Task: estimate the r²SCAN+rVV10 result for a C atom (in C3H5O2; bonded to 2 O and C) of reacted EtCOOH (split into C3H5O2 (on Si) and H (on O)) on surface of dried amorphous SiO2, with exposed Si atoms under strain and 1.4 free OH per square nanometre (coverage 0.69 × 10¹⁴ cm⁻²) (remark: one small patch, and a learned potential made the glass; the surface is metastable, as it has a lower form; other products may be lower).
Answer: shortest C–O bond length 1.21 Å, longest C–O bond length 1.36 Å, C–C bond length 1.50 Å and height above the topmost non-hydrogen atom of the adsorbate-free surface 1.0 Å

Task: estimate the r²SCAN+rVV10 result for a C atom (in C2H3O2; bonded to 2 O and C) of reacted acetic acid (split into C2H3O2 (on Y) and H (on O)) on (111)-oriented bixbyite Y2O3 with a bare surface (coverage 0.52 × 10¹⁴ cm⁻²) (remark: other products may be lower).
Answer: shortest C–O bond length 1.25 Å, longest C–O bond length 1.29 Å, C–C bond length 1.50 Å and height above the topmost non-hydrogen atom of the adsorbate-free surface 1.4 Å

Task: estimate the r²SCAN+rVV10 result for a C atom (in C2F3O2; bonded to 2 O and C, and to Si of the surface) of reacted CF3COOH (split into C2F3O2 (on Si) and H (on Si)) on unpassivated silicon (100) in the p(2×2) tilted-dimer structure (coverage 0.85 × 10¹⁴ cm⁻²) (remark: other products may be lower).
Answer: shortest C–O bond length 1.41 Å, longest C–O bond length 1.43 Å, C–C bond length 1.52 Å, C–Si bond length to the surface 2.02 Å and height above the topmost non-hydrogen atom of the adsorbate-free surface 1.2 Å

Q: What does r²SCAN+rVV10 give for a C atom (in C2F3O2; bonded to 2 O and C) of reacted CF3COOH (split into C2F3O2 (on Mo) and H (on Mo)) on half-monolayer (2×1) phase of O in triply coordinated sites on Mo(110) (coverage 0.89 × 10¹⁴ cm⁻²) (remark: other products may be lower)?
A: The shortest C–O bond length is 1.19 Å, the longest C–O bond length is 1.35 Å, the C–C bond length is 1.54 Å and the height above the topmost non-hydrogen atom of the adsorbate-free surface is 1.7 Å.

Q: What does r²SCAN+rVV10 give for a C atom (bonded to 2 O, and to Si of the surface) of intact adsorbed CO2 on clean (010)-oriented NiSi surface (Pnma convention, b shorter than a and c) (coverage 0.89 × 10¹⁴ cm⁻²) (remark: the thin slab distorts; the surface is metastable, as it has a lower form)?
A: The shortest C–O bond length is 1.19 Å, the longest C–O bond length is 1.39 Å, the C–Si bond length to the surface is 1.97 Å and the height above the topmost non-hydrogen atom of the adsorbate-free surface is 1.7 Å.

Task: estimate the r²SCAN+rVV10 result for a C atom (in C9H21O6Ti; bonded to 2 O and 2 C) of the adsorbed product of the step O-Ti(OiPr)3* + O3 → O-Ti(OiPr)2(OCMe2-OOOH)* (earlier: Ti(OiPr)4 binds at O-H and loses OiPr as iPrOH) on hydroxylated anatase TiO2(001), with 4.7 terminal OH per nm² (coverage 0.78 per nm²) (remark: the real surface's full reconstruction is left out; the product may have lower forms).
Answer: shortest C–O bond length 1.40 Å, longest C–O bond length 1.43 Å, shortest C–C bond 1.52 Å, C-C bond length (max) 1.53 Å and height above the topmost non-hydrogen atom of the adsorbate-free surface 2.8 Å

Task: estimate the r²SCAN+rVV10 result for a C atom (bonded to 2 O and C) of intact adsorbed acetic acid on clean NiAl(110) (coverage 1.08 × 10¹⁴ cm⁻²) (remark: at best metastable, as a reacted form is lower).
Answer: shortest C–O bond length 1.24 Å, longest C–O bond length 1.30 Å, C–C bond length 1.49 Å and height above the topmost non-hydrogen atom of the adsorbate-free surface 3.1 Å

Q: What does r²SCAN+rVV10 give for a C atom (in C2H3O2; bonded to 2 O and C) of reacted acetic acid (split into C2H3O2 (on Mg) and H (on O)) on bare MgO(100) (coverage 0.71 per nm²) (remark: other products may be lower)?
A: The shortest C–O bond length is 1.26 Å, the longest C–O bond length is 1.27 Å, the C–C bond length is 1.51 Å and the height above the topmost non-hydrogen atom of the adsorbate-free surface is 2.7 Å.